Calculated properties

PBEsol predicts that BaMnGa2Ge (P4/mmm) has an elastic modulus C$_{33}$ of 225.0 GPa, an elastic modulus C$_{44}$ of 38.85 GPa, a Poisson's ratio (Voigt–Reuss–Hill average) of 0.225, a polycrystalline longitudinal sound velocity of 4.885 km/s, a transverse sound velocity v$_{t}$ of the polycrystalline aggregate of 2.911 km/s and a Θ$_{D}$ (elastic) of 351.9 K.